Calculated properties

According to DFT (PBE), ZnSn2O5 (Cmcm, no. 63) has a theoretical VBM–CBM gap of 0.81 eV.